Computed values

The (100) surface of Ho4PdGa12 in Im-3m was studied in PET-MAD, on structures that it relaxed and DFT didn't (remark: on the Ga side of (100), next to Ga and Ho), where its MLIP activation barrier E_a for N2 dissociation from the gas phase at MLIP-optimized geometries equals 0.83 eV, its MLIP activation barrier E_a for dissociation of adsorbed N2 at MLIP-optimized geometries equals 1.28 eV, its MLIP transition-state energy for N2 dissociation on MLIP-relaxed structures equals 0.833 eV and its dissociative adsorption energy of N2 with fragments on neighboring sites, relaxed and evaluated with a machine-learned potential equals -1.98 eV.
Within PET-MAD, on structures that it relaxed and DFT didn't, the (010) surface of Pr2Rh5B4 in Fmmm (remark: on (010), with the saddle 0.55 eV below the gas) is found to have a MLIP activation barrier E_a for N2 dissociation from the gas phase at MLIP-optimized geometries of 0.00 eV.
Within PET-MAD, on structures that it relaxed and DFT didn't, a Sm2Mg2Zn15(0001) slab in R-3m, no. 166 (remark: on the SmZn3 side of (0001), next to Sm and Zn) is found to have a MLIP activation barrier E_a for N2 dissociation from the gas phase at MLIP-optimized geometries of 0.87 eV, a MLIP activation barrier E_a for dissociation of adsorbed N2 at MLIP-optimized geometries of 1.24 eV, a MLIP transition-state energy for N2 dissociation on MLIP-relaxed structures of 0.87 eV and a dissociative adsorption energy of N2 with fragments on neighboring sites, relaxed and evaluated with a machine-learned potential of -0.20 eV.
Within PET-MAD, on structures that it relaxed and DFT didn't, a Mn2Co4GaGe(11-20) slab in R-3m, no. 166 (remark: on (11−20), with the saddle 0.69 eV below the gas) is found to have a MLIP activation barrier E_a for N2 dissociation from the gas phase at MLIP-optimized geometries of 0.00 eV.
The (101) surface of ZrTi2Ga4 in I4/mmm was studied in PET-MAD, on structures that it relaxed and DFT didn't (remark: on (101), with the saddle 0.15 eV below the gas), where its MLIP activation barrier E_a for N2 dissociation from the gas phase at MLIP-optimized geometries equals 0.00 eV.
Within PET-MAD, on structures that it relaxed and DFT didn't, the (103) surface of ZrNi2Si2 in I4/mmm (remark: on (103), next to Si and Zr) is found to have a MLIP activation barrier E_a for N2 dissociation from the gas phase at MLIP-optimized geometries of 0.53 eV, a MLIP activation barrier E_a for dissociation of adsorbed N2 at MLIP-optimized geometries of 1.07 eV and a MLIP transition-state energy for N2 dissociation on MLIP-relaxed structures of 0.53 eV.
a Lu2Zn17(0001) slab in R-3m, no. 166 was studied in PET-MAD, on structures that it relaxed and DFT didn't (remark: on the LuZn3 side of (0001), next to Lu and Zn), where its MLIP activation barrier E_a for N2 dissociation from the gas phase at MLIP-optimized geometries equals 0.51 eV, its MLIP activation barrier E_a for dissociation of adsorbed N2 at MLIP-optimized geometries equals 1.06 eV, its MLIP transition-state energy for N2 dissociation on MLIP-relaxed structures equals 0.515 eV and its dissociative adsorption energy of N2 with fragments on neighboring sites, relaxed and evaluated with a machine-learned potential equals -1.42 eV.
Within PET-MAD, on structures that it relaxed and DFT didn't, the (110) surface of Mn2FeSi in F-43m (remark: on (110), with the saddle 0.76 eV below the gas) is found to have a MLIP activation barrier E_a for N2 dissociation from the gas phase at MLIP-optimized geometries of 0.00 eV.